WZ AlAs, (101̄0) surface plane, 13.9 Å film by r²SCAN -> electron affinity 3.75 eV [expt.: AlAs (zincblende, F-43m): electron affinity = 3.5 eV (298 K)]
CaZnF4 (I41/a), (001) surface, 11.0 Å film by LDA -> electron affinity 3.76 eV
1T-SnSSe, freestanding sheet, 2 layers by LDA (remark: doubtful) -> electron affinity 6.12 eV
ScIn₂Cu₃O₆ (C2/m), (010) surface plane, 14.8 Å film by GGA-PBEsol -> electron affinity 3.70 eV
Bi3SbTe6, sheet by rSCAN -> electron affinity 4.46 eV
Sn2S3Se (Cm), sheet, 1 layer by r²SCAN (remark: doubtful) -> electron affinity 5.16 eV
Na2Be2O3 (P21/c), (001) surface, 12.3 Å film by HSE06@PBE -> electron affinity 1.37 eV
Cd2SSe (P3m1), (11-20) surface, 4.3 Å film by PBE+D3(BJ) -> electron affinity 3.79 eV
InGaSSe (R3m), freestanding sheet, 2 layers by r²SCAN+D4 (remark: doubtful) -> electron affinity 4.44 eV
Li₂NbBiO₆ (R3̄), (112̄0) surface plane, 10.5 Å film by r²SCAN -> electron affinity 6.39 eV
ZnO, (100)-oriented slab, about 11 Å thick by rev-vdW-DF2 -> electron affinity 4.87 eV
InGaSe₂ (P3̄m1), freestanding sheet, 3 layers by HSE06@PBE (remark: doubtful) -> electron affinity 4.42 eV